DFT results

Tl4TeSe2 (space group Cmcm) was studied in r2SCAN+rVV10, where its unscreened plasma frequency equals 1.14 eV, its rms Fermi velocity ⟨v_F²⟩^(1/2) equals 3.45 ×10⁵ m/s, its product of resistivity and mean free path equals 141 ×10⁻¹⁶ Ω m², its lowest free-carrier plasma energy equals 0.80 eV, its highest plasma frequency ω$_p$ in any direction equals 1.47 eV and its ρλ product along the best axis equals 85.8 ×10⁻¹⁶ Ω m².

Within r2SCAN+rVV10, Ag2InSnTe4 (space group I-42m) is found to have a silver 4d occupation number per atom of 9.9, a centre of gravity of the occupied Ag 4d states with respect to the Fermi energy of -4.48 eV, an indium 5s occupation number per atom of 1.2, a centre of gravity of the occupied In 5s states with respect to the Fermi energy of -6.72 eV, an indium 5p occupation number per atom of 1.7 and a tin 5s occupation number per atom of 1.7.

YBaON (space group No. 29) was studied in r²SCAN, where its energy separation between the two highest valence bands equals 0.00 eV.

Within HSE, Mo$_2$NbTe$_6$ (space group No. 12) is found to have a calculated E$_g$ of 0.00 eV.